When a neutral Sn-on-Ag antisite defect (4-fold site) in Sn₄CuAg₃La₂ [P4̄m2] (30-atom cell) is calculated with HSE06, the density of states within about 0.4 eV of the Fermi level is 0.268 states/eV per atom.
We ran r²SCAN+SOC on PtCu3Zn4 [Pmma] and found that its density of states within about 0.4 eV of the Fermi level is 0.282 states/eV per atom.
When Hf substituting for Sc (next to 4 Cu, 7 Ga and 4 Sc) in Ga₃Cu₂Sc₃ [Cmcm] (1 in 18) is calculated with HSE06, the density of states within about 0.4 eV of the Fermi level is 0.421 states/eV per atom.
We ran r2SCAN on a neutral Pd-site vacancy in GaPdLaN [P4/nmm] (32-atom cell) and found that its density of states within about 0.4 eV of the Fermi level is 0.344 states/eV per atom.